First-principles data

- trigonal Ti$_2$VC$_3$ (No. 164): r2SCAN energy of formation -0.8 eV per atom
- La47Ni15ZnC (Cm): r2SCAN (remark: the magnetic order is undecided) net moment 0.0 μB per atom
- WSi2N4 (P63/mmc): r2SCAN+rVV10 density 6.87 g/cm³, energy above competing phases 27 meV/atom, cohesive energy 6.46 eV/atom
- K5In2SbTe4S4 (P-42m): r2SCAN+rVV10 volume 32 Å³ per atom
- Li6Zn2P (P-3m1), (0001) surface: RPBE adsorption energy of N by RPBE -0.50 eV
- Li2Sc2Hf2N5 (P-3m1): r2SCAN volume 11 Å³ per atom
- triclinic Hg$_5$(SO$_4$)S$_4$ (No. 1): r2SCAN+rVV10 volume 20 Å³ per atom
- orthorhombic CsLi$_4$AlAs$_2$S (No. 72): r2SCAN with spin-orbit coupling spin splitting at the valence edge in r2SCAN 0.000 meV, linear coefficient of the valence edge's spin splitting in r2SCAN 0.00 eV Å, share of Rashba's pattern in the valence edge's spins in r2SCAN 0.00 %, spin splitting at the conduction edge in r2SCAN 0.000 meV, linear coefficient of the conduction edge's spin splitting in r2SCAN 0.00 eV Å